Q: What does r2SCAN give for calcium nitride bromide [R3m]?
A: The length of lattice vector a is 3.687 Å, the unit-cell parameter c is 20.98 Å, the calculated density is 3.511 g/cm^3 and the mean NN distance is 2.612 Å.